Calculated properties

compound & system & theory & remark & thermodynamic threshold energy at 0 K [eV] \\
\hline
gas-phase ion-pair formation e⁻ + NbCl5(NHMe2) → NbCl5⁻ + HNMe2⁺ + e⁻ & - & B2GP-PLYP-D3(BJ)//ωB97X-D3(BJ) & not checked against measurements & 6.38 \\
the gas-phase dissociative ionization e⁻ + Co(CO)(NO)(NMe3) → Co(NO)(NMe3) + CO⁺ + 2 e⁻ & - & PBE0-D3(BJ)//ωB97X-D3(BJ) & not checked against measurements & 15.47 \\
gas-phase dissociative electron attachment e⁻ + TaCl3(OiPr)2 → TaCl3(OiPr) + OiPr⁻ & - & PBE0-D3(BJ)//ωB97X-D3(BJ) & not checked against measurements & 2.58 \\
gas-phase dissociative ionization e⁻ + MnCp(CO)2(OH2) → MnCp(CO)2⁺ + H2O + 2 e⁻ & - & B2GP-PLYP-D3(BJ)//ωB97X-D3(BJ) & not checked against measurements; a ground state's spin is unsure & 8.21 \\
gas-phase ion-pair formation e⁻ + La(SiMe3)Cl2 → LaCl2⁻ + SiMe3⁺ + e⁻ & - & ωB97M-V//ωB97X-D3(BJ) & not checked against measurements & 7.23 \\
gas-phase dissociative ionization e⁻ + MgCp(vinyl) → MgCp⁺ + C2H3 + 2 e⁻ & - & CCSD(T)//ωB97X-D3(BJ) & not checked against measurements & 9.70 \\
gas-phase dissociative electron attachment e⁻ + GeMe(OMe)2 → GeMe(OMe) + OCH3⁻ & - & CCSD(T)//ωB97X-D3(BJ) & not checked against measurements & 0.65 \\
gas-phase dissociative ionization e⁻ + AlMe(NMe2)2 → AlMe(NMe2) + NMe2⁺ (rearranged) + 2 e⁻ & - & CCSD(T)//ωB97X-D3(BJ) & not checked against measurements & 9.72 \\
gas-phase DEA of Mn(OH)(Me-amd) releasing the Me-amd⁻ anion and neutral Mn(OH) & Me-amd: N,N'-dimethylacetamidinato & ωB97M-V//ωB97X-D3(BJ) & not checked against measurements & 2.21 \\
gas-phase dissociative ionization e⁻ + SiCl3(OtBu) → SiCl2(OtBu) + Cl⁺ + 2 e⁻ & - & CCSD(T)//ωB97X-D3(BJ) & not checked against measurements & 17.72 \\
gas-phase dissociative electron attachment e⁻ + Nb(SiMe3)F4 → Nb(SiMe3)F3 + F⁻ & - & r2SCAN-D4//ωB97X-D3(BJ) & not checked against measurements & 2.26 \\
gas-phase dissociative electron attachment e⁻ + V(SMe)4 → V(SMe)3⁻ (rearranged) + SMe & - & ωB97M-V//ωB97X-D3(BJ) & not checked against measurements; far from the other functionals & 0.32 \\
the gas-phase ion-pair formation e⁻ + YH(tBu)2 → Y(tBu)2⁺ (rearranged) + H⁻ + e⁻ & - & ωB97M-V//ωB97X-D3(BJ) & not checked against measurements & 7.24 \\
polar dissociation of an isolated LaCl₂(NiPr₂) molecule to LaCl(NiPr₂)⁺ and Cl⁻ by electron impact & - & PBE0-D3(BJ)//ωB97X-D3(BJ) & not checked against measurements & 6.64 \\
gas-phase dissociative electron attachment e⁻ + Pt(CO)3(NMe3) → Pt(CO)3⁻ + NMe3 & - & PBE0-D3(BJ)//ωB97X-D3(BJ) & not checked against measurements & -1.01 \\
gas-phase dissociative electron attachment e⁻ + Ti(vinyl)(NMe2)3 → Ti(vinyl)(NMe2)2⁻ (rearranged) + NMe2 & - & PBE0-D3(BJ)//ωB97X-D3(BJ) & not checked against measurements & 2.98 \\
the gas-phase dissociative electron attachment e⁻ + Ti(NMe2)3(SMe) → Ti(NMe2)3 + SMe⁻ & - & r2SCAN-D4//ωB97X-D3(BJ) & not checked against measurements & 1.77 \\
the gas-phase dissociative electron attachment e⁻ + As(NH2)(OtBu)2 → As(OtBu)2 + NH2⁻ & - & PBE0-D3(BJ)//ωB97X-D3(BJ) & not checked against measurements & 2.45 \\
gas-phase dissociative ionization e⁻ + AlCl2(hmds) → AlCl(hmds)⁺ (rearranged) + Cl + 2 e⁻ & hmds: bis(trimethylsilyl)amido & B2GP-PLYP-D3(BJ)//ωB97X-D3(BJ) & not checked against measurements & 11.04 \\
gas-phase ion-pair formation e⁻ + Sb(SMe)3 → Sb(SMe)2⁺ + SMe⁻ + e⁻ & - & r2SCAN-D4//ωB97X-D3(BJ) & not checked against measurements & 7.39 \\
the gas-phase dissociative electron attachment e⁻ + SbCl2(OtBu) → SbCl2 + OtBu⁻ & - & CCSD(T)//ωB97X-D3(BJ) & not checked against measurements & 1.37 \\
the gas-phase dissociative ionization e⁻ + Co(C2Me2)(CO)2(NO) → Co(C2Me2)(CO)2 + NO⁺ + 2 e⁻ & C2Me2: 2-butyne & ωB97M-V//ωB97X-D3(BJ) & not checked against measurements; spin-contaminated & 10.18 \\
gas-phase ion-pair formation e⁻ + Ti(tBu)(OMe)3 → Ti(OMe)3⁻ + tBu⁺ + e⁻ & - & r2SCAN-D4//ωB97X-D3(BJ) & not checked against measurements & 8.86 \\
dissociative ionization of gaseous SbCl₂(NiPr₂) into SbCl(NiPr₂) + Cl⁺ + 2 e⁻ by electron impact & - & B2GP-PLYP-D3(BJ)//ωB97X-D3(BJ) & not checked against measurements & 16.39 \\